Simulation summary

Crystal; System; Functional; Remark; Isotropic ¹³C hyperfine coupling a [MHz]; Axial ¹³C hyperfine coupling b (A∥ = a + 2b) [MHz]; Net spin on the atom (in its Voronoi cell) [electrons]
4H-SiC; F_C–F_i, 4H polytype, charge +1, spin 1/2, on the quasi-cubic site of C, about C1 symmetry, nucleus: C with 4 Si at 1.88 to 1.89 Å, 6.52 Å from the atom with the most spin; DD-PBE0 on HSE06 geometries; probably depends on the cell's size; 17.0; 0.76; 0.010